r2SCAN+rVV10 run on NpHfC2 (space group Fm-3m) finished: formation enthalpy = 0.18 eV/atom
PBE+U run on KCr2F6 (space group Cm) finished: net magnetic moment μ = 0.78 μ_B/atom
DFT (r2SCAN) run on LiSbO3 (lithium antimonate) (space group R-3) finished: theoretical density = 5.19 g/cm^3, signed distance to the hull of all other phases (positive above) = 30 meV/atom, energy of cohesion = 4.35 eV/atom
DFT (r2SCAN) run on NpIr2Ge2 (space group P21/m) finished: net magnetic moment μ = 0.00 μ_B/atom
DFT (r2SCAN) run on LaCoO3 (lanthanum cobalt oxide) (space group P-1) finished: lightest principal electron mass = 2.23 m_e, maximum directional electron effective mass = 9.38 m_e, m*_DOS,e = 4.87 m_e, energy separation to the next conduction band at the CBM = 0.15 eV, smallest vertical gap to the next band up among states near the conduction band edge = 0.01 eV, energy separation between the CBM and the opposite-spin conduction band edge = 1.04 eV
rev-vdW-DF2 run on AlOBr (aluminium oxybromide) (space group Pmmn) finished: formation enthalpy = -2.24 eV/atom
DFT (r2SCAN) run on K3AgNiO3 (space group I4mm) finished: largest atomic magnetic moment = 1.25 μ_B, μ_0M_s = 0.00 T, energy gain of the FM state over the most stable alternative spin configuration = -7 meV per magnetic atom
r2SCAN+U fit to orders, Monte Carlo run on K2CoPdF6 (space group P-1), transition: Curie finished: Curie temperature TC by total-energy mapping = 365 K
r2SCAN+U run on Fe3V2O8 (space group P1) finished: largest atomic magnetic moment = 3.92 μ_B, μ_0M_s = 1.06 T, energy gain of the FM state over the most stable alternative spin configuration = -32 meV per magnetic atom
DFT (r2SCAN) run on Th2Ni17-type Lu2Co17 finished: largest atomic magnetic moment = 1.93 μ_B, μ_0M_s = 1.42 T, magnitude of the spin polarization at the Fermi level = 65 %, energy gain of the FM state over the most stable alternative spin configuration = 89 meV per magnetic atom [lab value: saturation magnetisation = 1.32 T (Th2Ni17 type, 4.2 K)]
DFT (r2SCAN) run on GdC6 (space group P6/mmm) finished: shear modulus = 124 GPa, Young modulus = 307 GPa
DFT (r2SCAN) run on Hf11Ge5O32 (space group P-4) finished: theoretical density = 9.17 g/cm^3, signed distance to the hull of all other phases (positive above) = 17 meV/atom, energy of cohesion = 6.93 eV/atom
r2SCAN+U run on LiDy4CoO8 (space group C2/m) finished: theoretical density = 8.88 g/cm^3
r2SCAN+U run on BaFe4O7 (space group Pm) finished: net magnetic moment μ = 0.00 μ_B/atom
r2SCAN+rVV10 run on CsRb2Br3 (space group I4/mmm) finished: cell volume per atom = 42.7 Å³/atom
DFT (r2SCAN) run on K2HgMnF6 (space group Fm-3m) finished: formation enthalpy = -2.57 eV/atom
DFT (r2SCAN) run on hexagonal ZrO (space group P-62m) finished: theoretical density = 6.92 g/cm^3, signed distance to the hull of all other phases (positive above) = -42 meV/atom, energy of cohesion = 7.17 eV/atom, DOS at the Fermi level = 0.02 per eV per atom
r2SCAN+rVV10 run on NaBaInAs2 (space group I-4m2) finished: net magnetic moment μ = 0.00 μ_B/atom
DFT (r2SCAN) run on AlAsO4 (aluminium arsenate) (space group I-4) finished: theoretical density = 2.82 g/cm^3, signed distance to the hull of all other phases (positive above) = 13 meV/atom, energy of cohesion = 5.13 eV/atom [lab value: AlAsO4 (trigonal, P3121): density = 3.359 g/cm³]
DFT-PBEsol run on Li4YbAs2 (space group R-3m) finished: cell volume per atom = 17.0 Å³/atom
DFT (r2SCAN) run on NaSr2GdTe4 (space group Cmmm) finished: cell volume per atom = 35.5 Å³/atom
DFT-PBEsol run on RbPtBi (space group P213) finished: net magnetic moment μ = 0.00 μ_B/atom
HSEsol run on KNbS2 (space group P63/mmc) finished: theoretical bandgap = 1.21 eV
r2SCAN+rVV10 run on Ba2H3Cl (space group P-3m1) finished: formation enthalpy = -1.29 eV/atom